Calculations on a surface Ir atom (bonded to 9 Ir, and to Cl of the adsorbate; level with the adsorbate-free surface's top heavy atom; one of 4 alike) beside reacted SiMe2Cl2 (split into C2H6ClSi (on Ir) and Cl (on Ir)) on bare Ir(111) (coverage 0.98 per nm²) with r2SCAN ΔSCF on r2SCAN+rVV10 geometries (remark: its lab check passed, but had no case like this; other products may be lower) yield an Ir 4f7/2 binding energy (referenced to the Fermi level, calibrated to one measured line) of 60.42 eV, an Ir 4f7/2 binding energy shift relative to the substrate peak of -0.39 eV, an Ir 4f7/2 initial-state shift vs. the substrate line of -0.38 eV and a final-state contribution to the Ir 4f7/2 core-level shift relative to the substrate peak of -0.01 eV.